{"formula": "SnTiBa₂O₆", "sg": "P4/mmm", "case": "-2.4% biaxial strain parallel to (100), zero out-of-plane strain", "xc": "GGA-PBE", "mean distance to the nearest neighbour [Å]": 2.145, "shortest distance from Ti to its first shell of neighbours [Å]": 1.921, "longest distance from Ti to its first shell of neighbours [Å]": 2.053}
{"formula": "ordered Cd₀.₅Zn₀.₅S", "sg": "P3m1", "case": "uniaxially strained by -3.6% along [0001], zero transverse strain", "xc": "GGA-PBEsol", "mean distance to the nearest neighbour [Å]": 2.344, "shortest distance from Cd to its first shell of neighbours [Å]": 2.455, "longest distance from Cd to its first shell of neighbours [Å]": 2.473}
{"formula": "SnSi₄CGe₄", "sg": "Cm", "case": "+1.6% biaxial strain parallel to (001), zero out-of-plane strain", "xc": "r²SCAN", "mean distance to the nearest neighbour [Å]": 2.259, "shortest distance from Sn to its first shell of neighbours [Å]": 2.264, "longest distance from Sn to its first shell of neighbours [Å]": 2.264}
{"formula": "TiO2", "sg": "P3121", "case": "+2% biaxial strain in the (0001) plane, other dimensions held", "xc": "GGA-PBEsol", "mean distance to the nearest neighbour [Å]": 1.825, "shortest distance from O to its first shell of neighbours [Å]": 1.825, "longest distance from O to its first shell of neighbours [Å]": 1.825}
{"formula": "ordered Ba₀.₅Sr₀.₅RuO₃", "sg": "Imm2", "case": "+2.4% biaxial strain parallel to (001), zero out-of-plane strain", "xc": "GGA-PBE", "mean distance to the nearest neighbour [Å]": 2.162, "shortest distance from Ru to its first shell of neighbours [Å]": 2.037, "longest distance from Ru to its first shell of neighbours [Å]": 2.070}
{"formula": "SnCuO₂", "sg": "P4mm", "xc": "PBE+D3(BJ)", "mean distance to the nearest neighbour [Å]": 2.032, "lattice constant a [Å]": 3.847, "mean distance from the Cu site to its 4 nearest neighbours [Å]": 1.955}
{"formula": "GeSSe", "case": "two-dimensional structure", "xc": "LDA", "mean distance to the nearest neighbour [Å]": 2.428, "height between the outermost atoms [Å]": 3.055, "lattice constant a [Å]": 3.447, "lattice constant b [Å]": 17.95, "mean distance from the Ge site to its 6 nearest neighbours [Å]": 2.461}
{"formula": "ordered Zr₀.₅Hf₀.₅O₂", "sg": "P3̄m1", "case": "with the lattice vectors of ZrTiO₄", "xc": "PBE+D3(BJ)", "mean distance to the nearest neighbour [Å]": 2.076, "mean distance from the Hf site to its 6 nearest neighbours [Å]": 2.078}
{"formula": "ordered MnS₀.₅Te₀.₅", "sg": "Pm", "case": "uniaxially strained by +1.5% along [100], zero transverse strain", "xc": "GGA-PBEsol", "mean distance to the nearest neighbour [Å]": 2.377, "shortest distance from Mn to its first shell of neighbours [Å]": 2.274, "longest distance from Mn to its first shell of neighbours [Å]": 2.341}
{"formula": "ordered Sn₀.₁₂₅Si₀.₃₇₅Ge₀.₅", "sg": "Amm2", "case": "under +2.4% shear between [100] and [001]", "xc": "GGA-PBE", "mean distance to the nearest neighbour [Å]": 2.447, "shortest distance from Ge to its first shell of neighbours [Å]": 2.401, "longest distance from Ge to its first shell of neighbours [Å]": 2.612}
{"formula": "MoNb₃O₈", "sg": "Cmmm", "case": "-3% biaxial strain parallel to (100), zero out-of-plane strain", "xc": "r²SCAN", "mean distance to the nearest neighbour [Å]": 1.966, "shortest distance from Nb to its first shell of neighbours [Å]": 1.936, "longest distance from Nb to its first shell of neighbours [Å]": 2.090}
{"formula": "HfSeTe", "sg": "P6̄m2", "case": "with the lattice vectors of MoSeTe", "xc": "rev-vdW-DF2", "mean distance to the nearest neighbour [Å]": 2.753, "mean distance from the Hf site to its 6 nearest neighbours [Å]": 2.753}
{"formula": "PtZrSe₂Te₂", "case": "two-dimensional structure, -1.5% equibiaxial in-plane strain", "xc": "r²SCAN", "mean distance to the nearest neighbour [Å]": 2.614, "height between the outermost atoms [Å]": 3.472, "shortest distance from Se to its first shell of neighbours [Å]": 2.545, "longest distance from Se to its first shell of neighbours [Å]": 2.662}
{"formula": "GeVCSn", "sg": "Pmm2", "case": "with the lattice vectors of GeSiCSn", "xc": "GGA-PBE", "mean distance to the nearest neighbour [Å]": 2.130, "mean distance from the V site to its 2 nearest neighbours [Å]": 1.891}
{"formula": "NaBr", "sg": "Fm3̄m", "case": "with the lattice vectors of NaCl", "xc": "r²SCAN", "mean distance to the nearest neighbour [Å]": 2.797, "mean distance from the Br site to its 6 nearest neighbours [Å]": 2.797}
{"formula": "cubic ReK₂Br₆", "sg": "Fm3̄m", "case": "+2% biaxial strain parallel to (111), zero out-of-plane strain", "xc": "GGA-PBE", "remark": "not the ground state", "mean distance to the nearest neighbour [Å]": 2.808, "shortest distance from K to its first shell of neighbours [Å]": 3.762, "longest distance from K to its first shell of neighbours [Å]": 3.844}
{"formula": "ZrW2MoN4", "sg": "P3m1", "case": "+3% uniaxial strain along [11-20], other dimensions held", "xc": "r²SCAN", "mean distance to the nearest neighbour [Å]": 2.195, "shortest distance from W to its first shell of neighbours [Å]": 2.175, "longest distance from W to its first shell of neighbours [Å]": 2.229}
{"formula": "PtCu", "sg": "P6̄m2", "xc": "GGA-PBEsol", "remark": "doubtful", "mean distance to the nearest neighbour [Å]": 2.650}
{"formula": "Sb₂Te₃", "case": "two-dimensional structure, uniaxial Δa/a_0 = -1.6%, with a the shortest lattice vector", "xc": "GGA-PBE", "mean distance to the nearest neighbour [Å]": 3.044, "height between the outermost atoms [Å]": 7.455, "shortest distance from Te to its first shell of neighbours [Å]": 3.008, "longest distance from Te to its first shell of neighbours [Å]": 3.188, "transverse strain in the plane [%]": 0.373}
{"formula": "TaS₂", "case": "two-dimensional structure", "xc": "GGA-PBEsol", "mean distance to the nearest neighbour [Å]": 2.459, "height between the outermost atoms [Å]": 3.115, "lattice constant a [Å]": 3.297, "mean distance from the Ta site to its 6 nearest neighbours [Å]": 2.459}
{"formula": "VO₂", "sg": "P4₂/mnm", "case": "with the lattice vectors of NbO₂", "xc": "GGA-PBE", "mean distance to the nearest neighbour [Å]": 1.950, "mean distance from the V site to its 6 nearest neighbours [Å]": 2.035}
{"formula": "Mn4HgPb", "sg": "P-6m2", "case": "+2.4% biaxial strain in the (10-10) plane, other dimensions held", "xc": "GGA-PBEsol", "mean distance to the nearest neighbour [Å]": 2.655, "shortest distance from Hg to its first shell of neighbours [Å]": 2.650, "longest distance from Hg to its first shell of neighbours [Å]": 2.985}
{"formula": "CdCl₂", "case": "two-dimensional structure, uniaxial strain ε_yy = +3%, y in-plane and ⊥ shortest lattice vector", "xc": "GGA-PBEsol", "mean distance to the nearest neighbour [Å]": 2.615, "height between the outermost atoms [Å]": 2.827, "shortest distance from Cl to its first shell of neighbours [Å]": 2.615, "longest distance from Cl to its first shell of neighbours [Å]": 2.664, "transverse strain in the plane [%]": -0.936}
{"formula": "Ti₂PbSrO₆", "sg": "Pmm2", "case": "with the lattice vectors of SrPbZr₂O₆", "xc": "GGA-PBE", "mean distance to the nearest neighbour [Å]": 2.051, "mean distance from the Ti site to its 6 nearest neighbours [Å]": 2.114}